Simulation summary

Q: What does rVV10 give for Pd$_2$Te$_2$SeS in P3m1?
A: The volume is 22.5 Å³ per atom.

Q: What does vdW-DF-cx give for VPt4 in I4/m (remark: doubtful: it includes the strain energy of another functional's geometry)?
A: The energy of formation is -0.37 eV per atom.

Task: estimate the DFT-r2SCAN result for H$_6$PNO$_4$ in I$\bar{4}$2d.
Answer: lattice constant a 7.345 Å and lattice constant c 7.614 Å
When H6PNO4 (I-42d) is measured, a = 7.48, c = 7.56 Å (KH2PO4 type).

Q: What does DFT-r2SCAN give for KHgTlTe in F$\bar{4}$3m?
A: The hole mass (harmonic mean over directions) is 1.064 m_e.

Q: What does DFT-PBEsol give for the (1 0 1) face of AgSn$_4$ in P4/nbm (6.6 Å thick film) (remark: doubtful)?
A: The density of states within about 0.2 eV of the Fermi level is 0.384 states/eV per atom.

Q: What does DFT-HSE06 give for a neutral C-site vacancy (next to 6 W) in Ti$_2$W$_2$C$_3$ in R3m (28 atoms per supercell, pure elements as reference) (remark: doubtful: it includes the strain energy of another functional's geometry)?
A: The defect formation energy is -0.80 eV.

Q: What does DFT-r2SCAN give for a neutral Ti-site vacancy (8-fold site) in Ti$_5$WMn$_4$ in P4/mmm (calculated in a cell of 40 atoms)?
A: The spin polarisation near the Fermi level is -33.01 %, the net spin moment of the cell is 14.94 μB and the largest spin moment on one atom is 2.832 μB.

Q: What does DFT-PBEsol give for ordered ZrTe$_{0.25}$Se$_{0.75}$ in Pmm2?
A: The energy of formation is -1.27 eV per atom.

Q: What does r2SCAN+SOC give for a Li substitutional on Ag in Pd$_6$AgSb in P4/mmm (substituted fraction x = 1/4)?
A: The density of states within about 0.4 eV of the Fermi level is 0.722 states/eV per atom.

Q: What does HISS+SOC give for the (010) surface of Rh2B in Pnma (7.5 Å film) (remark: doubtful: it includes the strain energy of another functional's geometry)?
A: The surface energy is 1.99 J/m².

Q: What does r2SCANh give for La$_3$AgO$_6$ in P2/m?
A: The computed gap between filled and empty levels is 2.246 eV.

Q: What does AM05 give for TiHf$_4$NbC$_6$ in P3m1?
A: The density of states within about 0.4 eV of the Fermi level is 0.212 states/eV per atom.

Q: What does DFT-r2SCAN give for H substituting for O (next to 2 Cu) in Ba2CuO3 in Immm (1 in 15)?
A: The lattice constant a is 3.790 Å, the lattice constant b is 4.164 Å, the lattice constant c is 12.98 Å, the mean distance from the doped site to its 2 nearest neighbours is 2.022 Å and the change in volume per atom is 0.300 %.

Task: estimate the DFT-HSE06 result for a neutral Rh-site vacancy (next to 1 Au and 6 La) in La$_6$Rh$_2$CoAu in R3 (30 atoms per supercell, pure elements as reference) (remark: doubtful: it includes the strain energy of another functional's geometry).
Answer: defect formation energy 1.85 eV

Task: estimate the DFT-PBEsol result for Y$_2$ZnIn in P4/mmm.
Answer: lowest optical phonon at the zone centre (negative if imaginary) 103.4 cm⁻¹

Task: estimate the DFT-r2SCAN result for a neutral Si vacancy (site 1 of 3) in Si9C in I-4 (30-atom cell, Si-rich).
Answer: defect formation energy 3.57 eV